Calculated properties

We ran PET-OMat-S (machine-learned potential) on C15 CaPd2 and found that its formation energy per atom is -0.71 eV atom⁻¹.
We ran SevenNet-l3i5 (machine-learned potential) on CoPtNiAl3 (space group P4mm, #99) and found that its formation energy per atom is -0.76 eV atom⁻¹.
We ran PBE on Ta2WCN2 (space group P3m1, #156) and found that its formation energy per atom is -0.77 eV atom⁻¹.
We ran PBE on LiIn2Ge (space group Fm-3m) and found that its formation energy per atom is -0.04 eV atom⁻¹.